formula; system; functional; remark; quadrupole coupling C_Q of ¹¹⁵In [MHz]
a-InGaZnO4 cooled at a rate of 270 × 10¹² K/s; In atom (bonded to 6 O at 2.12 to 2.46 Å), non-defective cell, melt-quench realization 6; r2SCAN with semicore states; "such values missed their lab check, which had only other elements; a learned potential made the glass"; 249